Simulation summary

Q: What does HSE06 give for Ca8Sn2Te9 (#166)?
A: The calculated smallest direct gap is 0.56 eV and the calculated band-gap energy (incl. SOC) is 0.31 eV.

Task: estimate the the study of adsorption in BEEF-vdW (on RPBE's structures) result for Hf2Zr4Ru5Pd2Ag2(001) surface (#139) (slab: large).
Answer: standard deviation of the hydrogen adsorption energy over the BEEF-vdW ensemble 0.11 eV, BEEF-vdW ensemble standard deviation of the OH adsorption energy 0.25 eV and BEEF-vdW ensemble uncertainty in the adsorption energy difference between H and OH 0.27 eV

Measurements on CuSe (P63/mmc) find a formation enthalpy of -39.5 kJ/mol, or -0.205 eV/atom (298 K).
Task: estimate the r²SCAN result for CuSe (#164) (spin polarization neglected).
Answer: formation energy per atom -0.20 eV atom⁻¹

Q: What does r²SCAN give for FeRuIrGe (#11)?
A: The highest magnetic moment on any atom is 3.30 Bohr magnetons, the magnetisation μ0M is 0.00 T, the Fermi-level spin polarization magnitude is 0.00 % and the energy gain of the FM state over the most stable alternative spin configuration is -64 meV per magnetic atom.

Task: estimate the HSE06 result for CdBe3Se4 (P21).
Answer: calculated band gap 3.73 eV

Task: estimate the HSEsol result for LiZnGa3As4 (#111).
Answer: calculated band gap 1.12 eV

Q: What does PBEsol give for VW (Fd-3m)?
A: The modulus of elasticity in shear is 78 GPa and the Young's modulus is 213 GPa.

Task: estimate the HSE06 result for TaNF2 (P63/mmc).
Answer: calculated band gap 1.87 eV

Task: estimate the r2SCAN+rVV10, harmonic result for K2ZnO2 (Ibam).
Answer: lowest zone-center optical phonon frequency from r2SCAN (imaginary modes shown as negative) 61 1/cm, r2SCAN wavenumber of the highest optical mode at Γ excluding the non-analytical term 503 1/cm, DFT (r2SCAN) frequency of the lowest-lying period-doubling lattice mode (imaginary taken as negative) 26 1/cm, r2SCAN most negative phonon frequency (0 if no imaginary modes) 0 1/cm, highest lattice vibrational frequency from the r2SCAN meta-GGA 514 1/cm and average phonon frequency (r2SCAN) 226 1/cm

Q: What does r²SCAN give for TmHfN2 (#141)?
A: The formation energy per atom is -2.03 eV atom⁻¹.

Q: What does r²SCAN give for Mg3Zr2S5 (#194)?
A: The crystal density is 3.91 g/cm^3, the ΔE vs. competing phases is 41 meV/atom, the crystal binding energy relative to isolated atoms is 4.84 eV atom⁻¹ and the DOS(EF) is 0.03 per eV per atom.

Task: estimate the r²SCAN result for TaCu3Po3Se (R3m).
Answer: crystal density 8.30 g/cm^3, ΔE vs. competing phases 15 meV/atom and crystal binding energy relative to isolated atoms 3.78 eV atom⁻¹

Q: What does HSE06 give for KGaO2 (#61)?
A: The formation energy per atom is -1.91 eV atom⁻¹.

Task: estimate the r2SCAN+rVV10 result for ordered Hg0.8Cd0.2Se (#119).
Answer: bulk modulus B0 52 GPa

Q: What does r²SCAN give for the (11-20) surface of GaN (R-3)?
A: The surface energy γ is 0.99 J/m^2.

Q: What does r²SCAN give for Ca3Cd2As2Se2 (#58)?
A: The net magnetization is 0.00 μ_B/atom.